formula, space group, case, theory, result
GaPtCa, "P-6m2, no. 187", -, r2SCAN, lattice constant a 4.281 Å; lattice constant c 4.071 Å; density 7.836 g/cm³; mean distance to the nearest neighbour 2.715 Å; shortest distance between two atoms 2.471 Å
PtPd9Au2, P4/mmm, "In substituting for Pd (site 2 of 4), 1 in 18", r2SCAN, lattice constant a 3.945 Å; lattice constant c 11.97 Å; mean distance from the doped site to its 12 nearest neighbours 2.823 Å; change in volume per atom 1.179 %
AlCuIrTi, "F-43m, no. 216", "cobalt replacing iridium, 1 in 8", r2SCAN, lattice constant a 6.039 Å; mean distance from the doped site to its 8 nearest neighbours 2.559 Å; change in volume per atom -1.066 %
titanium monosulphide, "P-6m2, no. 187", "chlorine replacing sulfur, 1 in 27", r2SCAN, lattice constant a 3.268 Å; lattice constant c 3.212 Å; mean distance from the doped site to its 6 nearest neighbours 2.524 Å; change in volume per atom 0.153 %
HfNi2Ge2, "I4/mmm, no. 139", -, r2SCAN, lattice constant a 3.812 Å; lattice constant c 9.936 Å; density 10.14 g/cm³; mean distance to the nearest neighbour 2.430 Å; shortest distance between two atoms 2.300 Å
Al7Rh2Ru5, "P2/m, no. 10", "zinc replacing aluminum (site 3 of 4), 1 in 14", r2SCAN, lattice constant a 6.674 Å; lattice constant b 2.973 Å; lattice constant c 9.434 Å; mean distance from the doped site to its 8 nearest neighbours 2.588 Å; change in volume per atom 0.072 %
scheelite calcium wolframate, -, "barium replacing calcium, 12.5% Ba", HSE06, lattice constant a 5.315 Å; lattice constant c 11.58 Å; mean distance from the doped site to its 8 nearest neighbours 2.655 Å; change in volume per atom 3.588 %
SnZn4Au3Ba2, "C222, no. 21", -, r2SCAN, lattice constant a 6.564 Å; lattice constant b 6.566 Å; lattice constant c 10.79 Å
IrHf2, "Fd-3m, no. 227", "niobium replacing hafnium (6-fold site), 1 in 16", r2SCAN, lattice constant a 12.31 Å; mean distance from the doped site to its 6 nearest neighbours 2.720 Å; change in volume per atom -0.778 %
Sn3La4, "I-43d, no. 220", -, r2SCAN, lattice constant a 9.846 Å
VAg2AsO6, "P-1, no. 2", -, r2SCAN, lattice constant a 6.378 Å; lattice constant b 6.425 Å; lattice constant c 7.101 Å
PtZrSe4, "C2/m, no. 12", "phosphorus replacing selenium (next to 3 Pt), 1 in 24", r²SCAN+D3(BJ), lattice constant a 13.81 Å; lattice constant b 3.731 Å; lattice constant c 12.36 Å; mean distance from the doped site to its 3 nearest neighbours 2.395 Å; change in volume per atom -1.486 %